Task: estimate the r2SCAN meta-GGA result for C₂Hf₃S₂Zr in P-6m2, no. 187 (P-6m2 order with 20% unlike pairs).
Answer: density 9.920 g/cm³, mean distance to the nearest neighbour 2.381 Å, lattice constant a 3.386 Å and lattice constant c 24.10 Å